InGaZnO₄ (amorphous, low density, 5.24 g/cm³), Ga atom (neighbours O at 1.81, 1.84, 1.87 and 1.90 Å; nearest metal Zn at 2.80 Å), non-defective cell, melt-quench realization 1
functional: r2SCAN ΔSCF
remark: not checked against measurements; a learned potential made the glass
Ga 2p chemical shift in binding energy, referenced to the average of all Ga sites in the defect-free film: 0.44 eV